Calculated properties

At the rev-vdW-DF2 level, the surface step AlH(CH₃)₂* → AlH(CH₃)* + CH₃* on aluminum/copper-terminated θ-CuAl₂(101) (remark: this method puts whole depositions too far uphill) shows a reaction energy (each species adsorbed separately) of -0.05 eV.
At the r²SCAN level, a Ga atom (neighbours O at 1.85, 1.92 and 1.92 Å; H at 1.53 Å; nearest metal Ga at 2.94 Å; 1.53 Å from the defect) at interstitial H (charge -1; as H on metal; nearest metals Ga at 1.5 Å, Zn at 2.3 Å, Ga at 3.1 Å, Ga at 3.2 Å and Ga at 3.2 Å) in amorphous In-Ga-Zn oxide (In:Ga:Zn = 1:2:1) (remark: such values missed their lab check; a learned potential made the glass; usually not the lowest form at this charge) shows a quadrupole coupling C_Q of ⁷¹Ga of -34.2 MHz and a field-gradient asymmetry η of 0.65.